{"formula": "wurtzite Al₀.₈₃Sc₀.₁₇N with 16.7% In on the cation sublattice", "case": "0 GPa, Al₃₂Sc₈In₈N₄₈ quasirandom supercell, single configuration", "xc": "HSE06", "static permittivity perpendicular to c (at fixed strain)": 9.07, "static permittivity along c (at fixed strain)": 11.09}
{"formula": "wurtzite AlN with 33.3% In on the cation sublattice", "case": "(0001) thin film under +2% biaxial strain, one quasirandom Al₃₂In₁₆N₄₈ supercell", "xc": "LDA", "remark": "not checked against measurements", "static permittivity perpendicular to c (at fixed strain)": 9.86, "static permittivity along c (at fixed strain)": 11.28}
{"formula": "wurtzite AlN with 33.3% Sc on the cation sublattice", "case": "0 GPa, Al₃₂Sc₁₆N₄₈ quasirandom supercell, single configuration", "xc": "r2SCAN", "static permittivity perpendicular to c (at fixed strain)": 9.45, "static permittivity along c (at fixed strain)": 12.89}
{"formula": "wurtzite AlN with 8.33% Cr on the cation sublattice", "case": "0 GPa, Al₄₄Cr₄N₄₈ quasirandom supercell, single configuration", "xc": "HSE06", "static permittivity perpendicular to c (at fixed strain)": 8.32, "static permittivity along c (at fixed strain)": 9.88}